DFT results

| crystal | space group | system | functional | electronic density of states near the Fermi level (within about 0.4 eV) [states/eV per atom] |
|---|---|---|---|---|
| Ge11C | P3m1 | neutral Ge vacancy (site 11 of 11), 36-atom cell | PW91 | 0.224 |